Computed values

compound	symmetry	theory	result
rhombohedral Pt3Sc4	R-3m	r2SCAN	ρ(300 K) 28.9 μΩ·cm
trigonal PbSiCSn	P3m1	r2SCAN	computed electronic band gap 0.00 eV